First-principles data

Formula; Symmetry; Theory; Remark; Result
PtAgCu₂; P4mm; HSE06 hybrid DFT; -; "density of states within about 0.2 eV of the Fermi energy 0.251 states/eV per atom; average band velocity magnitude at EF 10.70 10⁵ m/s"
Ca₃NiAl₃Si₂; P-62m; WC; doubtful; density of states within about 0.2 eV of the Fermi energy 0.461 states/eV per atom